amorphous oxide with a metal composition of In:Ga:Zn = 5:1:6, O atom (neighbours Zn at 1.93 Å (which has 4 O), In at 2.13 Å (6 O), In at 2.20 Å (5 O); 2.59 Å from the defect) at interstitial H (charge -1; as H on metal; nearest metals In at 1.9 Å, In at 2.1 Å, Zn at 2.7 Å, Zn at 2.9 Å and In at 3.1 Å) by HSE06 on r2SCAN geometries (remark: such values missed their lab check; a learned potential made the glass; usually not the lowest form at this charge) => ¹⁷O quadrupolar coupling constant C_Q 2.62 MHz, EFG asymmetry parameter η 0.40
bare Al(111) surface, ordered monolayer of the phosphonic acid C6H6F9O3P (R-PO(OH)2 → RPO3H* + ½ H2, R = 1H,1H,2H,2H-perfluorohexyl), 2.42 molecules per nm², 1 per cell by rev-vdW-DF2 => tail gauche bond count 0 per cell, number of adsorbate–surface bonds averaged over the molecules 2 per molecule, mean bond length between adsorbate O and surface Al 1.90 Å
amorphous In-Ga-Zn oxide (In:Ga:Zn = 1:4:1), O atom (bonded to 1 In and 2 Ga; 3.80 Å from the defect) at interstitial H (charge +1; as a hydroxyl; nearest metals Ga at 2.4 Å, Ga at 2.6 Å, In at 2.6 Å, Zn at 2.8 Å and In at 3.3 Å) by HSE06 on r2SCAN geometries (remark: such values missed their lab check; a learned potential made the glass; includes a lasting rearrangement of the glass) => ¹⁷O quadrupolar coupling constant C_Q 5.16 MHz
InAlP2 (space group P-4m2), Re on Al's site by r2SCAN meta-GGA (remark: the spin is unsure) => Re local moment for q = -1 (PAW sphere) 0.47 μB
ordered Hf₀.₅Zr₀.₅O₂ (space group Pc, No. 7), Sr-N pair (Sr_Hf–N_O), polar orthorhombic phase, Hf and Zr in alternate (001) planes, charge +2, at a 3-fold site of O, C1 symmetry, local vibrational mode: the highest of 2 by RPBE at r2SCAN's lattice (remark: its lab check passed, but had no case like this) => harmonic wavenumber ν̃ 1096 1/cm
InAlP₂:Zn (P-4m2, [Zn] = 6.8×10²⁰ cm⁻³, 6.25% of In sites), ordered alloy, periodic array of neutral dopants, at the undoped r2SCAN lattice, no spin-orbit coupling by HSE06 on r2SCAN geometries (remark: not checked against measurements) => VBM position above E_F in the charged, jellium-compensated undoped cell with the same hole count 0.233 eV
α-cristobalite SiO2(101) with 4.9 single silanols per nm², band of the Hf-Cl stretch of Cl bonded to Hf (one mode per cell) at the reacting site before the step O-HfCl2(OH)* + H2O → O-HfCl(OH)2* + HCl (earlier: HfCl4 binds at O-H and loses Cl as HCl, then H2O replaces the grafted group's Cl with OH, releasing HCl), 1.6 nm² cell by DFT (PBEsol) => mean internuclear distance r of the bonds taking part in the stretch 2.333 Å
decomposition of chemisorbed or physisorbed TiF₄ to surface-bound TiF₃ and F on Si/Ti-terminated Ti₅Si₃(0001) by rev-vdW-DF2 (remark: the saddle has no imaginary mode on a rigid slab; the program warned about an electronic state) => Ti-F bond length in the transition state (breaking bond) 2.48 Å, q_Bader(ads) at the TS -1.05 e, ZPE correction to E_a,fwd 0.00 eV
MoOCl₄ on clean monoclinic HfO₂(-111), coverage 0.76 per nm², intact by RPA+rSE@PBEsol//r2SCAN+rVV10 (remark: not checked against measurements) => E_ad (negative values indicate attraction to the surface) -3.13 eV
W atom inserted into amorphous Al₃O₃N, charge +4, Fermi level at mid-gap, mean over cells' lowest sites by r2SCAN meta-GGA (remark: not checked against measurements; a learned potential made the glass) => E_sol vs. bulk W 4.76 eV, solution energy relative to a free W atom -3.17 eV
dimerized Si(100) (2×1) with a single Cl chemisorbed on every dimer atom, one impact of a neutral 25 eV Xe atom, incident along the normal, on a line that passes 1.91 Å from Si 1.2 Å below the top and 0.14 Å from Si 2.5 Å below the top, slab at 0 K by r2SCAN molecular dynamics (remark: one trajectory, not a mean) => kinetic energy of all atoms neither sputtered nor reflected at the end of the run (607 fs) 4.45 eV, rise in the system's potential energy when the run ends at 607 fs 13.56 eV, energy dissipated by the damping representing the surrounding solid by the end of the 607 fs run 6.88 eV
monoclinic Ga₂O₃, S-Fe pair (S_O–Fe_Ga), charge 0, spin 5/2, on the O site with 3 Ga at a mean 1.91 Å and the Ga site with 6 O at a mean 2.00 Å, about C1 symmetry, nucleus: S with 2 Ga at 2.18 to 2.28 Å and 1 Fe at 2.31 Å, part of the defect, 2.31 Å from the atom with the most spin by HSE06 hybrid DFT (remark: the isotropic part lacks core polarization) => isotropic ³³S hyperfine constant 6.74 MHz, b(³³S) [A∥ = a + 2b] 2.55 MHz
amorphous oxide with a metal composition of In:Ga:Zn = 2:1:3, O atom (bonded to 1 In and 3 Zn at 1.95 to 2.15 Å), defect-free, quenched sample 5 by r2SCAN meta-GGA (remark: such values missed their lab check; a learned potential made the glass; the sign means little, as η is near 1) => ¹⁷O quadrupolar coupling constant C_Q -2.92 MHz, EFG asymmetry parameter η 0.93
2H-AlN, vacancy-Si pair (V_Al–Si_Al), net spin 3 μB at charge +1 and 2 μB at charge 0 by r2SCAN meta-GGA (remark: the spin is unsure; such energies were too low in their lab check) => vertical emission energy for radiative capture of an electron by the defect in charge state +1 3.71 eV, vertical optical transition energy for electron ionization at q = 0 4.57 eV, vertical optical emission energy, defect to valence band, charge 0 before capture 0.34 eV, Franck-Condon photoionization energy for hole release from charge +1 1.19 eV
reaction Cu(hfac)(cod)(g) + 3 Al(CH3CH(CH2)CH3)3(g) → CuAl2(s) + Al(CH3CH(CH2)CH3)2(hfac)(g) + cod(g) + 7/2 CH3CH(CH3)CH3(g) + 7/2 CH3C(CH2)CH3(g), cod: 1,5-cyclooctadiene, hfac: hexafluoroacetylacetonate by rev-vdW-DF2 (remark: this method missed its lab check, putting depositions too far uphill) => ZPE-uncorrected reaction energy (electronic energies only) -2.48 eV, reaction free energy ΔG(T = 200 °C, p_i = 1 bar for each gas) -6.19 eV, reaction free energy ΔG(T = 300 °C, p_i = 1 bar for each gas) -6.92 eV, reaction free energy ΔG(T = 400 °C, p_i = 1 bar for each gas) -7.64 eV
a-In-Ga-O (cation ratio In:Ga = 2:1), O atom (bonded to 4 In; 3.87 Å from the defect) at interstitial H (charge +1; as a hydroxyl; nearest metals In at 2.5 Å, In at 2.6 Å, In at 2.8 Å, Ga at 2.8 Å and In at 3.1 Å) by r2SCAN meta-GGA (remark: such values missed their lab check; a learned potential made the glass) => ¹⁷O quadrupolar coupling constant C_Q -2.80 MHz, EFG asymmetry parameter η 0.36
clean Mo(110) surface, N atom (bonded to 2 C and Hf, and to Mo of the surface) of intact adsorbed HfCp(NMe2)3, coverage 0.89 per nm² by r2SCAN+rVV10 (remark: partly dissociated, with a bond stretched by over 18%) => interatomic distance between bonded N and C atoms 1.47 Å, interatomic distance between bonded N and Hf atoms 2.24 Å, length of the N-Mo bond to the substrate 2.23 Å, z − z(top heavy atom of the adsorbate-free surface) 2.4 Å
a-In-Ga-O (cation ratio In:Ga = 3:1), In atom (bonded to 5 O; to 6 O without the defect; 3.38 Å from the defect) at interstitial H (charge -1; as a hydroxyl; nearest metals In at 2.3 Å, In at 2.4 Å, In at 2.7 Å, In at 2.9 Å and In at 2.9 Å) by r2SCAN meta-GGA (remark: such values missed their lab check, which had only other elements; a learned potential made the glass; metals trap two of the electrons, and in HSE06 such forms are almost never as stable as charge +1) => C_Q(¹¹⁵In) 187 MHz, EFG asymmetry parameter η 0.55
Si diffusion along the coincidence interface of Rh(111) with N-terminated WC-type TaN(0001), matched at 16:13 surface cells, rotated by 13.9°, TaN strained by 1.5% and 1.5% by DFT (PBEsol) (remark: the same calculation in r2SCAN missed its lab check; an idealized interface) => [-101] diffusion activation energy, migration plus any defect formation 2.10 eV, [1-21] diffusion activation energy, migration plus any defect formation 2.10 eV, activation energy difference relative to bulk diffusion, along the easiest direction -1.14 eV, minimum Q_gb plus segregation energy, relative to lattice diffusion -1.53 eV
2D α-In₂Se₃-like GaInSe₂Te with the bottom-to-top atomic sequence Se-Ga-Te-In-Se, the polar form is the one with its fourfold metal below, uniform polarization reversal at fixed lattice, starting with the fourfold metal below and sixfold above, s is the path length over all atoms by r2SCAN+rVV10 (remark: not checked against measurements; rough, as the gap is nearly or fully closed) => Δz of the middle anion above the metals' average at s = 0.34 Å 0.30 Å, Δz of the middle anion above the metals' average at s = 0.68 Å 0.27 Å, Δz of the middle anion above the metals' average at s = 1.02 Å 0.22 Å, Δz of the middle anion above the metals' average at s = 1.36 Å 0.15 Å, Δz of the middle anion above the metals' average at s = 1.69 Å 0.07 Å, Δz of the middle anion above the metals' average at s = 2.04 Å -0.02 Å
monoclinic ZrO2 (space group P21/c), C on O's site next to Ca on Zr's site, charge -2, at a 3-fold site of O, C1 symmetry by RPBE at r2SCAN's lattice => carbon–oxygen bond distance in the defect center 1.543 Å
hydroxylated α-Al2O3(0001), with 15.3 bridging OH per nm², reaction O-H* + O-ZrCl3* → (O)2ZrCl2* + HCl (later ligand exchange; following O-H* + ZrCl4 → O-ZrCl3* + HCl; the grafted Zr is bonded to one O and two OH of the surface), 1.37 nm² cell by ωB97M-V//r2SCAN+rVV10 (remark: not checked against measurements) => reaction energy including product desorption, at the best site found 1.56 eV
perovskite BaZrO₃ with 2 Ta substituting for Zr and 1 Ba vacancy per 8 formula units, lowest arrangement found, stress-free, space group R-3m, pseudocubic axes a ≤ b ≤ c, single domain at 0 K and fixed strain by DFT-LDA (remark: not checked against measurements) => effective dielectric constant along the c axis over a ±1 MV/cm field range 58.6, electric-field-induced polarisation in the c direction at 1 MV/cm 5.10 μC/cm2, ESD at 1 MV/cm along c 2.54 J/cm³
bixbyite In2O3 (space group Ia-3), Cd on In's site, charge +1, spin 1, on the In site with 6 O at a mean 2.19 Å, about C2 symmetry, nucleus: In with 6 O at 2.13 to 2.19 Å, 2.19 Å from the atom with the most spin, mean of 2 alike by DD-PBE0 on HSE06 geometries (remark: a lower, rearranged state exists) => quadrupolar coupling constant C_Q of ¹¹⁵In -103 MHz, N↑ − N↓ in the atom's Voronoi cell -0.008 electrons
non-crystalline HfSiO₄, reaction Si-O + H2S → Si-SH + H-O of one molecule with one Si-O bond, at one 1.62 Å bond picked as typical, with the attacked Si bonded to 4 O, and the leaving O to 2 Si at an angle of 138° to the bond by r2SCAN+rVV10 (remark: barely checked against measurements; a learned potential made the glass; probably about 0.2 eV too low, to judge by coupled cluster on molecules; the search is unsure in glasses with a metal) => E_TS (vs. free gas + empty glass) 2.50 eV, activation energy relative to the molecule's lowest-energy state next to the bond 2.51 eV
cleavage of AlBr₂I* into AlBr₂* + I* on a D0₂₃ ZrAl₃(110) slab terminated by Al by rev-vdW-DF2 (remark: the saddle is mainly another motion than the bond's breaking) => Al-I bond length in the transition state (breaking bond) 2.85 Å, magnitude of the imaginary frequency at the transition state in the rigid-slab approximation 17 1/cm, q_Bader(ads) at the TS -1.20 e, ZPE correction to E_a,fwd 0.00 eV
clean Cu(111) surface, C atom (in a molecule with no bond to the surface; bonded to H and 2 C; one of 6 alike) of intact adsorbed benzene, coverage 1.14 per nm² by PBEsol ΔSCF on r2SCAN+rVV10 geometries (remark: its lab check passed, but had no case like this; a charge-transfer final state, so the main line may lie higher) => C 1s binding energy (referenced to the Fermi level, calibrated to one measured line) 284.43 eV
elementary step HCl* + O* ⟶ OH* + Cl* on O-precovered Ru(0001) at 9.8 O per nm², 1.02 nm² cell by rev-vdW-DF2 => Cl-H bond length in the transition state (breaking bond) 1.31 Å, length of the forming H-O bond in the transition state 2.49 Å, magnitude of the imaginary frequency at the transition state in the rigid-slab approximation 217 1/cm, q_Bader(ads) at the TS -0.66 e, ZPE correction to E_a,fwd -0.01 eV
amorphous oxide with a metal composition of In:Ga:Zn = 4:1:1, In atom (bonded to 5 O; 3.15 Å from the defect) at an O vacancy (charge +2; the missing O was bonded to 4 In; nearest metals In at 2.0 Å, In at 2.3 Å, In at 2.5 Å, In at 2.6 Å and In at 3.1 Å) by r2SCAN meta-GGA (remark: such values missed their lab check, which had only other elements; a learned potential made the glass; includes a lasting rearrangement of the glass) => C_Q(¹¹⁵In) 347 MHz, EFG asymmetry parameter η 0.45
4H-SiC, Re substituting for Si, 4H polytype, charge +1, spin 1, on the quasi-cubic site of Si, about C3v symmetry, nucleus: Si with 4 C at 1.87 to 1.91 Å, 3.09 Å from the atom with the most spin, mean of 3 alike by r2SCAN on HSE06 geometries (remark: the isotropic part lacks core polarization) => isotropic hyperfine constant a(²⁹Si) -30.2 MHz, silicon-29 dipolar hyperfine coupling constant (A∥ − A_iso)/2 -2.31 MHz
rhombohedral BaTiO₃ (space group R3m, No. 160), P at an interstitial site, with the pure elements as reservoirs by HSE06 hybrid DFT (remark: a lower state may be missing; an unsure finite-size correction; not checked against measurements) => formation energy in the +5 charge state with the Fermi level at the valence band maximum -9.00 eV
amorphous SiO₂ sandwiched between Ru(0001) electrodes with 1.1 additional O atoms/nm², Si atom (bonded to 3 O at 1.63 to 1.68 Å and 1 N at 1.65 Å; bonded to the added N; 4.6 Å into the amorphous SiO2 from the electrode's outer plane) at N on O's site (4.4 Å into the amorphous SiO2 from the electrode's outer plane) in a stack by LAK ΔSCF on r2SCAN geometries (remark: atoms' shifts narrowly missed their lab check; one small model of the interface; the oxide's binding energies are probably too high) => Si 2p BE (vs. E_F, calibrated to one measured line) 101.12 eV